First-principles data

α-cristobalite SiO2(101) with a single-silanol surface concentration of 4.9 × 10¹⁴ cm⁻², reaction O-WF5* + HCOOH → O-WF4(O2CH)* + HF (co-reactant's ligand exchange; following O-H* + WF6 → O-WF5* + HF; the grafted W is bonded to one O of the surface), cell area 1.63 nm² by transition-state theory on HSE06-D3(BJ)//r²SCAN+rVV10 (remark: r2SCAN+rVV10 missed its lab check on barriers; a higher saddle may lie on the way; the products lie above the transition state) -> log10 of the pseudo-first-order rate constant (s⁻¹) for reaction of a free site with the gas at 1 Torr and 100 °C -3.8, log10 of the pseudo-first-order rate constant (s⁻¹) for reaction of a free site with the gas at 1 Torr and 200 °C -2.9, log10 of the pseudo-first-order rate constant (s⁻¹) for reaction of a free site with the gas at 1 Torr and 300 °C -2.3, log10 of the pseudo-first-order rate constant (s⁻¹) for reaction of a free site with the gas at 1 Torr and 400 °C -1.9, log10 of the first-order rate constant in s⁻¹ for barrier crossing from the adsorbed state at 100 °C -2.8, log10 of the first-order rate constant in s⁻¹ for barrier crossing from the adsorbed state at 200 °C 0.3